{"compound": "MgCd2Zn2O5", "space_group": "I-4m2", "system": "-0.8% biaxial strain in the (001) plane", "method": "HSE06", "R(589 nm) [%]": 16.05, "index of refraction at 589 nm": 2.319, "Im(ñ) at 589 nm": 0.184, "index of refraction at 193 nm": 1.889, "Im(ñ) at 193 nm": 0.401}
{"compound": "Nb8AlCo3Mo4", "space_group": "Pm-3m", "method": "PBEsol", "R(589 nm) [%]": 65.04, "index of refraction at 589 nm": 4.365, "Im(ñ) at 589 nm": 4.600, "index of refraction at 193 nm": 0.900, "Im(ñ) at 193 nm": 2.934}
{"compound": "ScPd2Cd", "space_group": "Fm-3m", "method": "AM05", "R(589 nm) [%]": 38.82, "index of refraction at 589 nm": 2.286, "Im(ñ) at 589 nm": 2.037, "index of refraction at 193 nm": 1.033, "Im(ñ) at 193 nm": 1.730}
{"compound": "PbSn2ZnTe4", "space_group": "Pmm2", "system": "at 0.5 GPa", "method": "PBEsol", "R(589 nm) [%]": 67.11, "index of refraction at 589 nm": 4.116, "Im(ñ) at 589 nm": 4.888, "index of refraction at 193 nm": 1.227, "Im(ñ) at 193 nm": 2.030}
{"compound": "bismuth iridate pyrochlore", "system": "ε_biax = -0.75% in the (111) plane", "method": "r²SCAN", "R(589 nm) [%]": 10.32, "index of refraction at 589 nm": 1.842, "Im(ñ) at 589 nm": 0.373, "index of refraction at 193 nm": 1.857, "Im(ñ) at 193 nm": 1.952}
{"compound": "NiAg2Cu3Sn6", "space_group": "P3m1", "method": "PBEsol", "R(589 nm) [%]": 75.26, "index of refraction at 589 nm": 2.233, "Im(ñ) at 589 nm": 5.064, "index of refraction at 193 nm": 0.787, "Im(ñ) at 193 nm": 1.977}
{"compound": "TiRuPt2Si5", "space_group": "P3m1", "method": "r²SCAN", "R(589 nm) [%]": 41.54, "index of refraction at 589 nm": 3.130, "Im(ñ) at 589 nm": 2.088, "Im(ñ) at 193 nm": 2.485}
{"compound": "LaScAl2O6", "space_group": "P-3m1", "method": "G0W0+BSE", "R(589 nm) [%]": 11.98, "index of refraction at 589 nm": 2.059}
{"compound": "RhGeS", "space_group": "P21/c", "method": "r²SCAN", "R(589 nm) [%]": 44.49, "index of refraction at 589 nm": 4.270, "Im(ñ) at 589 nm": 1.731, "index of refraction at 193 nm": 1.522, "Im(ñ) at 193 nm": 2.126}
{"compound": "ZrTiPt2Pd4", "space_group": "P4/mmm", "method": "PBEsol", "R(589 nm) [%]": 62.14, "index of refraction at 589 nm": 5.012, "Im(ñ) at 589 nm": 4.100, "index of refraction at 193 nm": 1.015, "Im(ñ) at 193 nm": 1.927}
{"compound": "AuSi6F5", "space_group": "Cmcm", "method": "rev-vdW-DF2", "R(589 nm) [%]": 23.16, "index of refraction at 589 nm": 2.136, "Im(ñ) at 589 nm": 1.134, "index of refraction at 193 nm": 1.605, "Im(ñ) at 193 nm": 1.704}
{"compound": "2H-tungsten ditelluride", "system": "uniaxial strain ε = +1.5% along [11-20]", "method": "MN12-SX", "R(589 nm) [%]": 41.09, "index of refraction at 589 nm": 4.402, "Im(ñ) at 589 nm": 0.843, "index of refraction at 193 nm": 1.468, "Im(ñ) at 193 nm": 2.415}
{"compound": "MgPd5Sn", "space_group": "P4/mmm", "method": "TASK", "R(589 nm) [%]": 57.13, "index of refraction at 589 nm": 2.839, "Im(ñ) at 589 nm": 3.429, "index of refraction at 193 nm": 1.112, "Im(ñ) at 193 nm": 1.604}
{"compound": "PdCu", "space_group": "R-3m", "method": "PBEsol", "R(589 nm) [%]": 66.17, "index of refraction at 589 nm": 2.086, "Im(ñ) at 589 nm": 3.891, "index of refraction at 193 nm": 1.107, "Im(ñ) at 193 nm": 1.653}
{"compound": "TaRu", "space_group": "P4/mmm", "system": "+1.5% uniaxial strain along [001]", "method": "r²SCAN", "R(589 nm) [%]": 50.69, "index of refraction at 589 nm": 4.013, "Im(ñ) at 589 nm": 2.724, "index of refraction at 193 nm": 1.460}
{"compound": "CaLaPt2Ni6B2", "space_group": "P6/mmm", "system": "+2% biaxial strain in the (0001) plane, other dimensions held", "method": "r²SCAN", "R(589 nm) [%]": 55.26, "index of refraction at 589 nm": 3.396, "Im(ñ) at 589 nm": 3.322, "index of refraction at 193 nm": 1.368, "Im(ñ) at 193 nm": 1.764}
{"compound": "NbCo2Ag", "space_group": "Fm-3m", "method": "LDA", "R(589 nm) [%]": 53.80, "index of refraction at 589 nm": 3.754, "Im(ñ) at 589 nm": 3.147, "index of refraction at 193 nm": 1.132, "Im(ñ) at 193 nm": 1.650}
{"compound": "NbPt", "space_group": "Pm-3m", "method": "PBEsol", "R(589 nm) [%]": 69.56, "Im(ñ) at 589 nm": 3.309, "index of refraction at 193 nm": 1.610}
{"compound": "Ta7Ni", "space_group": "I4/mmm", "system": "in the V7Ni lattice", "method": "BEEF-vdW", "R(589 nm) [%]": 71.83, "index of refraction at 589 nm": 3.609, "Im(ñ) at 589 nm": 5.478, "index of refraction at 193 nm": 2.316, "Im(ñ) at 193 nm": 2.805}
{"compound": "Hf2V6SiGe3", "space_group": "C2", "method": "OFR2", "R(589 nm) [%]": 55.73, "index of refraction at 589 nm": 3.217, "index of refraction at 193 nm": 1.972, "Im(ñ) at 193 nm": 2.425}
{"compound": "BaAu2Al2", "space_group": "I4/mmm", "system": "at 0.5 GPa", "method": "r²SCAN", "R(589 nm) [%]": 66.96, "index of refraction at 589 nm": 1.597, "Im(ñ) at 589 nm": 3.549, "index of refraction at 193 nm": 1.159, "Im(ñ) at 193 nm": 1.766}
{"compound": "TaTi3C2Ge2", "space_group": "Pmm2", "method": "r2SCAN-L", "R(589 nm) [%]": 48.27, "index of refraction at 589 nm": 3.686, "Im(ñ) at 589 nm": 2.558, "index of refraction at 193 nm": 1.420, "Im(ñ) at 193 nm": 2.574}
{"compound": "Y2HfZrZn12", "space_group": "P-6m2", "method": "PBEsol", "R(589 nm) [%]": 55.44, "index of refraction at 589 nm": 2.392, "Im(ñ) at 589 nm": 3.157, "index of refraction at 193 nm": 1.200, "Im(ñ) at 193 nm": 2.518}
{"compound": "LuRhIn5", "space_group": "P4/mmm", "method": "PBEsol", "R(589 nm) [%]": 59.13, "index of refraction at 589 nm": 3.365, "Im(ñ) at 589 nm": 3.726, "index of refraction at 193 nm": 0.915, "Im(ñ) at 193 nm": 2.306}